Computed values

compound & case & functional & remark & result \\
\hline
the reaction Ru(EtCp)(dmpd)* + H* → Ru(dmpd)* + EtCpH* on Ru(10-11) & EtCpH: 1-ethylcyclopentadiene, dmpd: 2,4-dimethylpentadienyl & r²SCAN+rVV10//rev-vdW-DF2 & this method puts whole depositions too far uphill & ΔE of reaction with adsorbates at infinite separation -3.04 eV \\
the reaction RhH(CO)4* → Rh(CO)4* + H* on Rh(111) & - & r²SCAN+rVV10//rev-vdW-DF2 & this method puts whole depositions too far uphill; a bond is so stretched that an adsorbate may be little more than its pieces; a ligand is bound by another atom than usual; the slab's lower magnetic state isn't used & ΔE of reaction with adsorbates at infinite separation -0.92 eV \\
GaN(10-10), with one NH2 on each top Ga and one H on each top N & etch step *Ga + *NH2 + HCl(g) → *Ga-Cl + NH3(g) (HCl turning NH2 into NH3), 0.99 nm² cell & RPBE//r²SCAN+rVV10 & not checked against measurements & energy of reaction for infinitely separated reactants and products -0.91 eV; ΔE on going from isolated reactants to isolated products at the preferred site among those tested -1.06 eV \\
CH2C(O)CHC(O)O* + O* -> CHC(O)CHC(O)O* + OH* on Pt (111) & - & optB88-vdW//rev-vdW-DF2 & not checked against measurements & ΔE of reaction with adsorbates at infinite separation 0.39 eV \\
otherwise clean Si(001)(2×1) & reaction AlCl2* → AlCl* + Cl* (decomposition of an adsorbed fragment; the group's Cl moves to a surface Si atom that is three or more bonds from its site) at neighbouring atoms of two dimers in one row (Si-AlCl2 and Si-Cl), 2.36 nm² cell & rev-vdW-DF2//r²SCAN+rVV10 & not checked against measurements; the surface rearranged as it relaxed & reaction energy 0.15 eV; reaction energy (to the product, at the best site found) -0.09 eV \\
decomposition of adsorbed Ni(CH3C(O)CHC(CH2)O) to an adsorbed Ni atom and adsorbed CH3C(O)CHC(CH2)O on the Al-terminated (10-11) surface of Ni2Al3 & - & rev-vdW-DF2 & this method puts whole depositions too far uphill & ΔE of reaction with adsorbates at infinite separation -0.70 eV \\
OSG network (SiCOH) of composition Si32C16O48H32 whose bridging units are 25% CH2 & reaction Si-C + H2S → Si-SH + H-C of one molecule with one Si-C bond, at one 1.86 Å bond picked as typical, with the attacked Si bonded to 2 O and 2 C, and the leaving C to 2 H and 2 Si at angles of 107°, 110° and 115° to the bond & PBE0-D3(BJ) on r²SCAN+rVV10 geometries & the same calculation in r2SCAN+rVV10 missed its lab check on reaction energies; the glass is a bond-switching model & ΔE_r with respect to the isolated gas molecule and the empty glass host (exothermic if < 0) 0.47 eV \\
elementary step CH3NCH* → CH3N* + CH* on the Al-terminated D0₂₃-ZrAl3(110) slab & - & rev-vdW-DF2 & not checked against measurements & ΔE of reaction with adsorbates at infinite separation -0.70 eV \\